{"compound": "TiMnO2Br2", "space_group": "Pmm2", "system": "+2% uniaxial strain along [100]", "method": "DFT-r2SCAN", "net magnetic moment μ [μB/atom]": 0.8}
{"compound": "NiAg", "space_group": "P4/mmm", "system": "+2.4% uniaxial strain along [001]", "method": "DFT-r2SCAN", "net magnetic moment μ [μB/atom]": 0.2}
{"compound": "AlMn3C", "space_group": "Pm-3m", "system": "-2.4% uniaxial strain along [110], other dimensions held", "method": "revPBE", "net magnetic moment μ [μB/atom]": 0.8, "experiment": "unstrained AlMn3C (cubic perovskite, Pm-3m): saturation moment per atom = 0.75 μB"}
{"compound": "LiCoF4", "space_group": "P21/c", "system": "spins ferromagnetic", "method": "DFT-r2SCAN", "net magnetic moment μ [μB/atom]": 0.7}